Computed values

| formula | system | functional | remark | d$_{min}$(Si–N) [Å] | d$_{max}$(Si–N) [Å] | silicon–fluorine bond distance to the adsorbate [Å] |
|---|---|---|---|---|---|---|
| bare β-Si3N4(0001) | surface Si atom (bonded to 3 N, and to F of the adsorbate; 0.2 Å below the adsorbate-free surface's top heavy atom; one of 2 alike) beside reacted XeF2 (split into Xe (on Si) and 2 × F (on Si)), coverage 0.67 per nm² | r2SCAN+rVV10 | the surface is metastable, as it has a lower form; other products may be lower | 1.69 | 1.78 | 1.57 |